Calculated properties

| formula | space group | system | theory | net spin magnetic moment per cell [μB] | maximum local spin moment [μB] |
|---|---|---|---|---|---|
| TiSn3S6Se2 | P-3m1 | neutral S vacancy (site 3 of 3), 36-atom cell | r2SCAN meta-GGA | 1.911 | 0.535 |